Crystal, Symmetry, Method, Lowest optical-branch frequency at the BZ center (negative for an imaginary mode) [cm⁻¹]
In4SnSiO10, Amm2, PBEsol, -263.9
TaNbN2, C2, PET-MAD-S 1.6 (machine-learned potential), 155.1